DFT results

Within r²SCAN+D3(BJ)-ATM, TiZn [P4/nmm, tetragonal] (remark: doubtful) is found to have a N(E) within ~0.2 eV of E_F of 0.811 states/eV per atom and an average Fermi velocity of 2.776 10⁵ m/s. AlSb [P4₂/mnm, tetragonal] (-0.5% uniaxial strain along [110]) was studied in GGA-PBEsol, where its lowest optical-branch frequency at the BZ center (negative for an imaginary mode) equals 12.85 cm⁻¹, its isotropic average of the lattice thermal conductivity tensor at 300 K equals 11.88 W m⁻¹ K⁻¹, its κ_lat ⊥ c at 300 K equals 10.42 W m⁻¹ K⁻¹, its c-axis κ_lat at 300 K equals 14.79 W m⁻¹ K⁻¹ and its directionally averaged lattice thermal conductivity at 300 K without isotope scattering equals 12.01 W m⁻¹ K⁻¹. Measurements on unstrained AlSb (F-43m) find a thermal conductivity of 0.6 W/(cm K) (298 K, lattice part) and a thermal conductivity of 0.56 W/(cm K). Measurements on unstrained AlSb (zincblende, F-43m) find a thermal conductivity of 0.56 W/(cm K) (polycrystal, 300 K, large grain). CuCNSe [R3m, rhombohedral] was studied in LDA, where its average electron effective mass equals 0.49 m_e. Within GGA-PBEsol, LaMo₂Si₂C [P4/mmm, tetragonal] (+2.4% uniaxial strain along [110]) is found to have a N(E) within ~0.2 eV of E_F of 0.463 states/eV per atom, a strain energy E_s of 7.129 meV per atom and a uniaxial stress σ (positive in tension) of 5.819 GPa.